Computed values

crystal, symmetry, functional, calculated energy band gap [eV]
intermetallic SrAg2GaSn, Imm2, r2SCAN-L, 0.00